DFT results

[DD-RSH-CAM] tetragonal KAuC2 in P4_2/mmc, no. 131: computed electronic band gap = 4.28 eV
[HSEsol+SOC] rhombohedral Cd2In2O5 (11-20) in R3m, no. 160, 5.3 Å thin film: computed electronic band gap = 1.81 eV
[HSE06 hybrid DFT] cubic Hf2Rh6C (111) in Fm-3m, no. 225, 4.6 Å thin film: computed electronic band gap = 0.00 eV
[HISS] Sr2V2O7, (110) film, about 12 Å thick (on the ordered crystal's own axes), with S for the outermost O: computed electronic band gap = 3.99 eV